{"compound": "TiPt₂O₆", "space_group": "#162", "method": "r2SCAN", "fraction of the positive contribution to thermal expansion canceled by modes with negative Grüneisen parameters at room temperature (r2SCAN) [%]": 0.00, "r2SCAN full-QHA average linear CTE at room temperature [10⁻⁶/K]": 5.4}
{"compound": "CaGe₂", "space_group": "#141", "system": "(112) facet", "method": "PBEsol", "specific surface energy [J/m²]": 0.5}
{"compound": "Ir₃Mg₂Si", "space_group": "#194", "system": "(10-12) facet", "method": "r2SCAN", "specific surface energy [J/m²]": 1.7}
{"compound": "SiSeS", "space_group": "I212121", "method": "r2SCAN", "ρ_calc [g cm⁻³]": 3.15, "formation energy ΔEcp relative to the most competing phases [meV atom⁻¹]": 23, "cohesive energy [eV/atom]": 3.99, "experimental value": "SiSeS (phase not stated): density 2.63 g/cm³ (orthorhombic, shock-synthesised)"}
{"compound": "Th3P4-type Th₃As₄", "system": "temperature: 600, bands: hse06, carriers: electrons, doping: 19", "method": "AMSET without the carriers' screening of phonons (r2SCAN's bands fitted to HSE06's, with spin-orbit coupling)", "Seebeck coefficient calculated with AMSET at 600 K and an electron concentration of 10¹⁹ cm⁻³ [μV K⁻¹]": -288, "(S²σ)_max (n-type, T = 600 K, AMSET) [μW/(cm K²)]": 20.1, "(S²σ)_max along the best-performing axis (n-type, T = 600 K, AMSET) [μW/(cm K²)]": 20.1, "thermoelectric power factor (PF) anisotropy ratio, best/worst axis, with electron doping optimised for the best axis (AMSET, T = 600 K)": 1.0, "ZT at optimal n-type doping (T = 600 K, assumed κL)": 0.74}
{"compound": "Sc₂GeSi", "space_group": "#38", "system": "(110) facet", "method": "r2SCAN+rVV10", "work function φ [eV]": 4.1}
{"compound": "InF₂", "space_group": "#225", "method": "r2SCAN+rVV10", "ρ_calc [g cm⁻³]": 5.89, "formation energy ΔEcp relative to the most competing phases [meV atom⁻¹]": 268, "cohesive energy [eV/atom]": 3.73, "density of states at the Fermi level [per eV per atom]": 0.40, "experimental value": "InF2 (phase not stated): density 6.1 g/cm³"}
{"compound": "TiW3", "space_group": "R-3m", "method": "r2SCAN", "remark": "the magnetic order is undecided", "magnetic moment per atom [μB per atom]": 0.0}